Simulation summary

| compound | symmetry | theory | avg. 1NN shell distance (Al site) [Å] |
|---|---|---|---|
| Al6 N5 P1 | Cm | PBEsol | 1.960 |